tetragonal ordered HgSe0.4Te0.6 (I-4m2, tetragonal) | DFT-PBE | Voigt–Reuss–Hill shear modulus 12.84 GPa | Hill Young's modulus EH 34.52 GPa | elastic constant C11 59.56 GPa | elastic constant C12 20.44 GPa | elastic constant C13 31.89 GPa | elastic constant C33 45.23 GPa